DFT results

Q: What does r²SCAN+rVV10 give for the (010) facet of Ca7 O2 Sb3 in Cmmm, No. 65?
A: The work function φ is 2.10 eV.

Task: estimate the r²SCAN+rVV10 result for BaSr3Ti4O12 in P4/mmm.
Answer: theoretical density 5.41 g/cm3, energy above the lowest-energy combination of other phases 3 meV atom⁻¹ and atomisation energy per atom 6.61 eV per atom

Q: What does r²SCAN+rVV10 give for the (11-20) facet of Hf2 Te3 in R-3, No. 148?
A: The specific surface energy is 0.78 J/m2.

Task: estimate the r2SCAN result for Ir1 Y2 Zn1 in P2_1/m, No. 11.
Answer: compression modulus 86 GPa